{"formula": "Ca2MgTeO6", "sg": "No. 148", "xc": "r²SCAN, of the electrons alone, at long wavelengths", "refractive index": 1.855, "birefringence": 0.011}
{"formula": "RbZnAlP2", "sg": "I-4m2", "case": "temperature: 300", "xc": "Boltzmann equation in PET-MAD, on a structure that the potential relaxed and DFT didn't", "share of the lattice thermal conductivity that is tunnelling between modes at 300 K by the Boltzmann equation in a learned potential [%]": 2, "share of the heat-carrying phonons' scattering that is by four-phonon collisions at 300 K by the Boltzmann equation in a learned potential [%]": 16, "free path beyond which half of the heat is carried at 300 K by the Boltzmann equation in a learned potential [nm]": 14.7}